PBE0-D3(BJ)/SMD//B3LYP-D4 run on Mo-O bond breaking by HF(aq) in MoO3 modeled as a MoO2(OH)-OMoO2OH cluster, 1 M etchant, 4 more waters treated explicitly, bond from the metal to the incoming group forms first (remark: this method missed its lab check; includes the metal's uptake of water; the metal may hold too few waters; forms with a further bridge, which can be much lower, were left out) finished: G_rel of the reactant complex (RC) at 25 °C, with the infinitely separated reactants set to zero = 22.3 kJ/mol, first transition-state free energy with respect to infinitely separated reactants (molybdenum–fluorine bond formation and hydrogen transfer, 25 °C) = 28.5 kJ/mol, Gibbs free energy of the intermediate (bond intact, new non-water ligand on the metal) relative to the separated reactants at 25 °C = -19.2 kJ/mol, Gibbs free energy of TS2 (Mo–O bond cleavage with H transfer) relative to the separated reactants at 25 °C = 31.1 kJ/mol, ΔG of the product complex vs. separated reactants (25 °C) = 24.5 kJ/mol
r2SCAN+rVV10 run on a free-standing (11-20) film of 8 cation layers cut from hexagonal (P-3m1) La2O3, indexed on a 3.9 × 3.9 × 6.1 Å cell, with 2 HF taken up on each face per 41 Å² cell (remark: not checked against measurements) finished: mean d(M–OH) for surface OH bonded to 3 cations = 2.64 Å, average q_Bader of surface OH bound to 3 cations = -0.76 e
HSE06 run on O vacancy with added F near the interface of orthorhombic Hf0.5Zr0.5O2(100) on amorphous Al2O3, within non-crystalline Al2O3, 0.0 Å from interface no. 1 (remark: one site in one model; not checked against measurements) finished: binding energy (positive if bound) relative to interstitial F 6.0 Å into the orthorhombic Hf0.5Zr0.5O2 (Fermi level at the CBM of orthorhombic Hf0.5Zr0.5O2) = 0.97 eV
HSE06 run on near-interface Ti_Ga in an a-HfO2/a-InGaZnO4 stack, within non-crystalline InGaZnO4, 2.9 Å from interface no. 1 (remark: one site in one model; shallow levels aren't counted) finished: thermodynamically stable charge state for all Fermi levels in the gap of amorphous InGaZnO4 = 1 e
r2SCAN+rVV10 run on strontium-doped Hf0.5Zr0.5O2 in the polar Pca2_1 phase, Sr on 3.12% of cation sites with compensating V_O on 1.56% of O sites, epitaxially strained to the (111) plane of the polar phase at +1% biaxial strain, in its own lowest-energy orientation, single Zr16Hf15SrO63 SQS finished: volume/cation = 34.15 Å³, (σxx + σyy)/2 with z along the plane normal, tensile positive = 3.4 GPa
harmonic transition-state theory on RPBE//rev-vdW-DF2 run on dissociation of adsorbed CH3CH2OH into adsorbed CH3CHOH and H on Ir(111) at an EtCp precoverage of 1.9 nm⁻², in-plane cell area 1.61 nm² (remark: any barrier to entering the layer is left out) finished: log10 of the reactive uptake coefficient at 300 °C, excluding site blocking by the layer = -8.9
r2SCAN+rVV10 run on MoF6/wz-ZnO(10-10), hydroxylated (terminal OH: 3.0 nm⁻², bridging OH: 3.0 nm⁻², H2O: 3.0 nm⁻²), adsorbed without dissociation, 0.75/nm² (remark: at best metastable, as a reacted form is lower in r2SCAN+rVV10; a bond of the surface opens) finished: surface distortion energy = 3.88 eV, adsorbate deformation energy = 3.84 eV, interaction energy of the deformed adsorbate and surface = -9.55 eV, adsorption energy contribution from nonlocal vdW correlation = -0.39 eV
transition-state theory on HSE06-D3(BJ)//r2SCAN+rVV10 run on (110)-oriented silicon in which every top surface atom carries one F atom, etch step F2(g) → F (on the site's neighbour Si) + F (on the site's own Si), with the surface's Si-Si parted (the first reaction of F2 near the Si-Si back bond of (*Si)(*SiF)2SiF), simulation cell of 1.25 nm² (remark: r2SCAN+rVV10 missed its lab check on barriers; another bond may react more easily) finished: log10 of the forward rate per vacant site (s⁻¹) from the gas at a reactant partial pressure of 1 Torr and 25 °C = -1.7, log10 of the forward rate per vacant site (s⁻¹) from the gas at a reactant partial pressure of 1 Torr and 250 °C = 0.6, log10 of the forward rate per vacant site (s⁻¹) from the gas at a reactant partial pressure of 1 Torr and 600 °C = 1.9
r2SCAN molecular dynamics run on Sb2Te3, struck Sb lattice atom, tetradymite structure, PKA bonded to 6 Te, 140-atom supercell at 0 K, r2SCAN+rVV10 lattice constants, recoil direction [-0.07 1 -0.93 -0.04], 44° off the nearest bond direction, impact parameter 2.0 Å to the Sb atom 3.8 Å ahead, single trajectory at a PKA energy of 9.95 eV finished: recoil atom displacement after 79.49 fs = 2.39 Å, recoil atom displacement after 114.15 fs = 3.03 Å, recoil atom displacement after 173.26 fs = 3.21 Å, recoil atom displacement after 255.76 fs = 3.38 Å, recoil atom displacement after 383.26 fs = 3.22 Å, recoil atom displacement after 578.26 fs = 2.43 Å
r2SCAN+rVV10 run on wurtzite AlN co-doped with 25% Mg and 25% Zr on the cation sublattice, with the dopants restricted to every other basal plane, variable-cell relaxation to zero stress, Al24Mg12Zr12N48 supercell finished: mean Z* of Mg normal to the c axis = 1.89 e, mean c-axis Born effective charge of Mg = 1.97 e, mean Z* of Al normal to the c axis = 2.61 e, mean c-axis Born effective charge of Al = 2.84 e, mean Z* of Zr normal to the c axis = 3.99 e, mean c-axis Born effective charge of Zr = 3.93 e
r2SCAN+rVV10//rev-vdW-DF2 run on scission of surface-bound CHCHCC into surface-bound C2H2 and C2 on the Co/Si termination of CoSi2(110) (remark: the same calculation in rev-vdW-DF2 missed its lab check) finished: transition-state energy relative to the adsorbed reactant = 1.07 eV
r2SCAN ΔSCF on r2SCAN+rVV10 geometries run on hydroxylated α-cristobalite SiO2(101) (single silanols, 4.9 OH/nm²), C atom (in C8H17FeN2; bonded to 3 H and C; C-C 1.53 Å; one of 4 alike) of the adsorbed product of the step O-H* + Fe(iPr-amd)2 → O-Fe(iPr-amd)* + HiPr-amd (iPr-amd = N,N'-diisopropylacetamidinato), θ = 0.61 nm⁻² (remark: not checked against measurements; the product may have lower forms) finished: C 1s XPS shift due to initial-state effects, relative to C with 4 bonded H neighbors in CH4 vapor = 0.60 eV